crystal; symmetry; system; theory; remark; result
m-hafnium dioxide; -; Sc_{Hf}–Ta_{Hf} complex, charge -1, spin 1/2, about C1 symmetry, nucleus: O with 1 Hf at 2.01 Å, 1 Ta at 2.02 Å and 1 Sc at 2.15 Å, 2.02 Å from the atom with the most spin; r²SCAN on HSE06 geometries; in a test radical the isotropic part was over 25% off the all-electron value; "a_iso(¹⁷O) 0.92 MHz; ¹⁷O dipolar hyperfine coupling T (A∥ = a_iso + 2T) -3.24 MHz"
anatase TiO2; I41/amd; Ni on Ti's site, charge +2, spin 1, about C2 symmetry, nucleus: O with 3 Ti at 1.91 to 2.00 Å, 2.72 Å from the atom with the most spin, mean of 2 alike; DFT-HSE06; a lower, rearranged state exists; "a_iso(¹⁷O) -3.87 MHz; ¹⁷O dipolar hyperfine coupling T (A∥ = a_iso + 2T) -3.10 MHz; electric quadrupole interaction constant eQV_zz/h of O-17 -1.21 MHz; η_Q 0.89; local spin population from Voronoi analysis 0.034 electrons; l = 0 projected spin population in the atom's PAW sphere 0.001 electrons"
hafnon (hafnium orthosilicate); -; N_{O}–N_{O} complex, charge -1, spin 1/2, about C1 symmetry, nucleus: O with 1 Si at 1.63 Å and 2 Hf at 2.12 to 2.25 Å, 2.81 Å from the atom with the most spin; PBEsol on HSE06 geometries; this charge is never the stable one; "a_iso(¹⁷O) -2.77 MHz; ¹⁷O dipolar hyperfine coupling T (A∥ = a_iso + 2T) -3.11 MHz; local spin population from Voronoi analysis 0.018 electrons"
α-Al2O3; R-3c; Mg on Al's site next to Mg on Al's site, charge +1, spin 3/2, about C1 symmetry, nucleus: O with 4 Al at 1.87 to 2.14 Å, 2.46 Å from the atom with the most spin; DD-PBE0 on HSE06 geometries; the ground state is unsure; "a_iso(¹⁷O) -9.65 MHz; ¹⁷O dipolar hyperfine coupling T (A∥ = a_iso + 2T) -9.47 MHz; electric quadrupole interaction constant eQV_zz/h of O-17 -1.45 MHz; local spin population from Voronoi analysis 0.193 electrons"
ordered Hf0.5Zr0.5O2; Pc; Al_{Zr}–F_{O} complex, polar orthorhombic phase, Hf and Zr in alternate (001) planes, charge +1, spin 1/2, on the O site with 2 Hf and 1 Zr at a mean 2.11 Å, about C1 symmetry, nucleus: O with 2 Zr at 2.00 to 2.25 Å and 1 Hf at 2.13 Å, 2.78 Å from the atom with the most spin; DFT-HSE06; a lower, rearranged state exists; "a_iso(¹⁷O) -6.36 MHz; ¹⁷O dipolar hyperfine coupling T (A∥ = a_iso + 2T) -5.59 MHz; electric quadrupole interaction constant eQV_zz/h of O-17 1.54 MHz; η_Q 0.44; local spin population from Voronoi analysis 0.031 electrons; l = 0 projected spin population in the atom's PAW sphere 0.001 electrons"
m-zirconium oxide; -; vanadium-on-Zr substitution, charge +2, spin 1/2, about C1 symmetry, nucleus: O with 4 Zr at 2.15 to 2.30 Å, 2.54 Å from the atom with the most spin; DFT-HSE06; a lower, rearranged state exists; "a_iso(¹⁷O) -4.69 MHz; ¹⁷O dipolar hyperfine coupling T (A∥ = a_iso + 2T) -3.64 MHz; electric quadrupole interaction constant eQV_zz/h of O-17 -0.74 MHz; η_Q 0.86; local spin population from Voronoi analysis 0.018 electrons; l = 0 projected spin population in the atom's PAW sphere 0.001 electrons"
β-Ga2O3; C2/m; F on O's site next to Zn on Ga's site, charge +1, spin 1/2, on the Ga site with 4 O at a mean 1.84 Å and the O site with 3 Ga at a mean 1.91 Å, about C1 symmetry, nucleus: O with 2 Ga at 1.90 to 2.03 Å and 1 Zn at 1.96 Å, with the most spin; DFT-HSE06; -; "a_iso(¹⁷O) -70.5 MHz; ¹⁷O dipolar hyperfine coupling T (A∥ = a_iso + 2T) -107 MHz; electric quadrupole interaction constant eQV_zz/h of O-17 -8.89 MHz; η_Q 0.29; local spin population from Voronoi analysis 0.679 electrons; l = 0 projected spin population in the atom's PAW sphere 0.013 electrons"
cubic Y2O3; Ia-3; Si on Y's site next to interstitial H, charge +1, spin 1/2, on the Y site with 6 O at a mean 2.28 Å, about C1 symmetry, nucleus: O with 1 Si at 1.67 Å and 3 Y at 2.34 to 2.63 Å, 1.67 Å from the atom with the most spin; r²SCAN on HSE06 geometries; "this charge is never the stable one; in a test radical the isotropic part was over 25% off the all-electron value"; "a_iso(¹⁷O) -67.9 MHz; ¹⁷O dipolar hyperfine coupling T (A∥ = a_iso + 2T) -12.5 MHz"
α-quartz silicon dioxide; -; B_{Si}–Na_{i} complex, charge -1, spin 1/2, about C1 symmetry, nucleus: O with 2 Si at 1.61 to 1.71 Å, 1.71 Å from the atom with the most spin; r²SCAN on HSE06 geometries; "this charge is never the stable one; in a test radical the isotropic part was over 25% off the all-electron value"; "a_iso(¹⁷O) -123 MHz; ¹⁷O dipolar hyperfine coupling T (A∥ = a_iso + 2T) -22.7 MHz"
B1 magnesia; -; Ga_{Mg}–Li_{Mg} complex, charge -1, spin 1/2, about C2v symmetry, nucleus: O with 5 Mg at 2.05 to 2.12 Å and 1 Ga at 2.18 Å, 2.18 Å from the atom with the most spin, mean of 2 alike; PBEsol on HSE06 geometries; this charge is never the stable one; "a_iso(¹⁷O) -109 MHz; ¹⁷O dipolar hyperfine coupling T (A∥ = a_iso + 2T) -9.08 MHz; electric quadrupole interaction constant eQV_zz/h of O-17 -1.41 MHz; local spin population from Voronoi analysis 0.069 electrons"
Si2N2O; Cmc21; F on O's site next to P on Si's site, charge +1, spin 1/2, about C1 symmetry, nucleus: O with 2 Si at 1.61 to 1.63 Å, 4.11 Å from the atom with the most spin; r²SCAN on HSE06 geometries; in a test radical the isotropic part was over 25% off the all-electron value; "a_iso(¹⁷O) -4.52 MHz; ¹⁷O dipolar hyperfine coupling T (A∥ = a_iso + 2T) -1.15 MHz"